monoclinic tungsten dioxide (No. 14); HSE06+D3; net magnetic moment μ: 0.0 Bohr magnetons per atom
Heusler Ni₂VSn; HSE06; heat of formation: -0.3 eV per atom